Compound  Space group  System  Theory  Remark  Result
KNaSn2Cl6  R3  neutral Sn vacancy (6-fold site), 40-atom cell, from the pure elements  r2SCAN  doubtful: it includes the strain energy of another functional's geometry  defect formation energy 1.88 eV
Mg4La2NiAu  Amm2  neutral Mg vacancy (V_{Mg}) (next to 1 Au, 5 La, 4 Mg and 2 Ni), 32-atom host supercell, chemical potentials taken from the elemental phases  r2SCAN  -  defect formation energy 1.67 eV
BaBi2O6  P-31m  -  r2SCAN  doubtful  hole eff. mass (directional harmonic avg.) 3.401 mₑ
Pd4Au3In2  C2/m  -  r2SCAN  -  cell parameter a 8.489 Å; lattice parameter b 4.228 Å; c 8.576 Å; density 13.67 g cm⁻³; mean nearest-neighbour (NN) spacing 2.776 Å; ∠(a, c) of the conventional cell 100.4 degrees
MgTiRh4Zn2  P4/mmm  -  r2SCAN  -  cell parameter a 4.269 Å; c 6.082 Å
Pb2Si7Ge  Cm  -  PET-OMAD-S (machine-learned potential)  -  heat of formation 0.21 eV/atom
InGaAlP3  P21  -  r2SCAN  -  cell parameter a 3.949 Å; lattice parameter b 6.512 Å; c 10.47 Å
Ca2Pd7GaP3  I-4m2  neutral Pd vacancy (V_{Pd}) (site 3 of 4), 26-atom host supercell, chemical potentials taken from the elemental phases  WC  doubtful: it includes the strain energy of another functional's geometry  defect formation energy 1.54 eV
Ta3Ir5  Cmmm  neutral Ir vacancy (V_{Ir}) (site 1 of 3), 32-atom cell, Ir-rich growth conditions  SevenNet-0 (machine-learned potential)  -  defect formation energy 2.00 eV
Co2Zr3Si4  C2/m  Hf substituting for Zr (13-fold site), 1 in 9  PET-OMAD-S (machine-learned potential)  -  substitution energy 0.14 eV
Rh2Pt9Au  P4/mmm  neutral Au-on-Pt antisite (Au_{Pt}) (site 3 of 4), 24-atom supercell  PBEsol  -  electronic density of states near the Fermi level (within about 0.4 eV) 1.459 states/eV per atom
Fe2Co3Pd3  P3m1  (11-20) surface, 4.0 Å slab  HSE06  -  calculated band gap E_g 0.00 eV